{"formula": "wurtzite-type GaN with magnesium substituted on 8.33% and tantalum on 4.17% of the cation sites", "case": "stress-free, one quasi-random Ga42Mg4Ta2N48 cell", "xc": "r2SCAN+rVV10", "remark": "this method missed its lab check", "high-frequency relative permittivity ε_∞ perpendicular to c": 5.44, "high-frequency dielectric constant parallel to the c axis": 5.62}